When tetragonal Ir3Si (I4/mcm) is calculated with r2SCAN meta-GGA, the orbital-resolved DOS at EF for Ir 5d (eV⁻¹ per Ir atom) is 0.70 and the orbital-resolved DOS at EF for Si 3p (eV⁻¹ per Si atom) is 0.046.
When hexagonal ScFe3B2 (P6/mmm) is calculated with r2SCAN meta-GGA, the orbital-resolved DOS at EF for Sc 3d (eV⁻¹ per Sc atom) is 0.18, the orbital-resolved DOS at EF for Fe 3d (eV⁻¹ per Fe atom) is 0.62 and the orbital-resolved DOS at EF for B 2p (eV⁻¹ per B atom) is 0.13.